tetragonal AgIn2AsS2 (I-4m2), at a pressure of 1 GPa
functional: DFT (LDA)
lowest optical phonon at the zone centre (negative if imaginary): 35.09 cm⁻¹

rhombohedral ordered NaSn0.5Ge0.5Cl3 (R3), uniaxially strained by -1.5% along [1-100], zero transverse strain
functional: DFT (r2SCAN)
lowest optical phonon at the zone centre (negative if imaginary): 41.16 cm⁻¹
mean electronic relative permittivity: 2.872
long-wavelength refractive index (mean over directions): 1.695